TlPuBr5 (C2/c) / r²SCAN+rVV10 / conduction-band density-of-states effective mass: 10 m_e / effective conduction band density of states (300 K): 8.3e+20 cm⁻³ / energy separation to the next conduction band of the same spin: 0.00 eV / absolute energy difference between the majority- and minority-spin conduction band edges: 1.21 eV / valence-band hole effective mass: 2.2 m_e / m_dh*: 1.4 m_e